Computed values

Calculations on CdHgTe2 in Pmn21 (at 1 GPa) with DFT (PBEsol) yield a lowest ω_opt(Γ) (< 0 if imaginary) of 19.18 cm^-1.